First-principles data

| Compound | System | Functional | Remark | Total electron impact ionisation cross-section at 50 eV [Å²] | Total electron impact ionisation cross-section at 70 eV [Å²] | Total electron impact ionisation cross-section at 100 eV [Å²] | Total electron impact ionisation cross-section at 200 eV [Å²] | Total electron impact ionisation cross-section at 500 eV [Å²] | Total electron impact ionisation cross-section at 1000 eV [Å²] |
|---|---|---|---|---|---|---|---|---|---|
| gaseous Rh(C5Me5)(CO) | name: carbonyl(pentamethylcyclopentadienyl)rhodium | binary-encounter-Bethe (BEB) theory on G0W0 levels//ωB97X-D3(BJ) | not checked against measurements; a ground state's spin is unsure | 36.0 | 37.9 | 36.8 | 29.3 | 17.3 | 10.5 |
| gaseous Fe(CO) | name: carbonyliron | binary-encounter-Bethe (BEB) theory on G0W0 levels//ωB97X-D3(BJ) | not checked against measurements; a ground state's spin is unsure | 7.23 | 7.68 | 7.71 | 6.65 | 4.31 | 2.74 |